Compound	Symmetry	Case	Theory	Remark	Result
BaAu2SiS3Se	C2, No. 5	C2 site ordering, fraction of unlike pairs = 50%	PET-OMat-S (machine-learned potential)	-	G_VRH 9.30 GPa; E_VRH 25.05 GPa; highest Γ-point phonon frequency of the simulation cell 490.1 cm⁻¹; energy relative to the P1 ordering with 50% unlike pairs -0.880 meV atom⁻¹; Poisson's ratio (Hill) 0.346; longitudinal wave speed c_L in a polycrystal 2.611 km s⁻¹
TaAl6	C2/m, No. 12	-	EAM (force field)	-	G_VRH 18.57 GPa; E_VRH 51.43 GPa; Poisson's ratio (Hill) 0.384; longitudinal wave speed c_L in a polycrystal 4.503 km s⁻¹; transverse sound velocity v_t of the polycrystalline aggregate 1.952 km s⁻¹; θ_D from the mean sound velocity 256.9 K
Na2ZnSiSe4	I-42m	-	PET-MAD-S 1.6 (machine-learned potential)	-	G_VRH 6.08 GPa; E_VRH 17.28 GPa; C11 46.40 GPa; C12 37.48 GPa; C13 24.17 GPa; C33 65.52 GPa
V6WMn	Cmmm, No. 65	-	PET-OMat-S (machine-learned potential)	-	G_VRH 43.55 GPa; E_VRH 121.7 GPa; Poisson's ratio (Hill) 0.397; longitudinal wave speed c_L in a polycrystal 5.500 km s⁻¹; transverse sound velocity v_t of the polycrystalline aggregate 2.270 km s⁻¹; θ_D from the mean sound velocity 322.2 K
ZnInPS	R3m, No. 160	-	MACE-MPA-0+D3(BJ) (machine-learned potential)	-	G_VRH 26.57 GPa; E_VRH 70.58 GPa; C11 108.3 GPa; C12 48.39 GPa; C13 43.14 GPa; C33 131.8 GPa
LuCo2Ga2	I4/mmm, No. 139	-	PET-OMat-S (machine-learned potential)	-	G_VRH 40.85 GPa; E_VRH 109.7 GPa; C11 152.0 GPa; C12 88.18 GPa; C13 97.65 GPa; C33 177.3 GPa
ReFeAl	I4mm	-	SevenNet-l3i5 (machine-learned potential)	doubtful: it relaxed to a cell whose proportions differ from the given one's by over 8%	G_VRH 56.89 GPa; E_VRH 150.9 GPa; C11 180.5 GPa; C12 90.33 GPa; C13 193.9 GPa; C33 357.5 GPa
Mg2ScSbO6	R3, No. 146	-	SevenNet-0 (machine-learned potential)	-	G_VRH 78.42 GPa; E_VRH 201.3 GPa; C11 267.3 GPa; C12 113.6 GPa; C13 99.07 GPa; C33 239.0 GPa
TaRu4Au	F-43m	on the lattice of TaFe4Au	MACE-MPA-0 (machine-learned potential)	-	G_VRH 143.1 GPa; E_VRH 398.9 GPa; C11 806.3 GPa; C12 539.4 GPa; C44 149.9 GPa; Poisson's ratio (Hill) 0.394
Cd2Mg2SeTe3	P3m1, No. 156	-	MACE-MPA-0 (machine-learned potential)	-	G_VRH 12.19 GPa; E_VRH 32.78 GPa; C11 53.37 GPa; C12 29.13 GPa; C13 23.31 GPa; C33 58.71 GPa
Ba2AgAl	R3m, No. 160	-	MACE-MPA-0 (machine-learned potential)	-	G_VRH 6.80 GPa; E_VRH 17.54 GPa; C11 29.77 GPa; C12 8.53 GPa; C13 8.47 GPa; C33 18.17 GPa
Sc5PdAl4	P4/mmm, No. 123	-	DFT (PBEsol)	-	G_VRH 39.97 GPa; E_VRH 104.2 GPa; C11 106.7 GPa; C12 84.59 GPa; C13 75.47 GPa; C33 109.3 GPa